Computed values

When Cu2AgSbTe4 in I-42m is calculated with PBEsol (remark: without LO-TO splitting), the maximum zone-center phonon frequency (no LO-TO splitting) is 185 cm^-1.

We ran HSE06 on AlNiCoNb in F-43m (under 4.5 GPa pressure) (remark: doubtful; without LO-TO splitting) and found that its maximum zone-center phonon frequency (no LO-TO splitting) is 316 cm^-1.

We ran PBEsol on ordered AlP0.75As0.25 in P3m1 (remark: without LO-TO splitting) and found that its maximum zone-center phonon frequency (no LO-TO splitting) is 451 cm^-1.

When Sn8AgIn in C222 is calculated with PBEsol (remark: without LO-TO splitting), the maximum zone-center phonon frequency (no LO-TO splitting) is 146 cm^-1.